PBEsol predicts that Ga1 Zr3 [Pm-3n] has a volume of 20.1 Å³/atom.